Calculated properties

- MnFe3SbAs [P4mm]: DFT-r2SCAN V/N 15.6 A^3/atom